Calculations on Mn2Ru (Fd-3m) with DFT (r2SCAN) yield an unscreened Drude plasma energy of 1.95 eV, an energy of the lowest-lying plasmon of 9.61 eV, an α_s (opaque sample) of 39 %, a luminous transmittance of a 10 nm thick film of 14 % and a mean imaginary part of the interband dielectric function from 800 to 2500 nm of 51.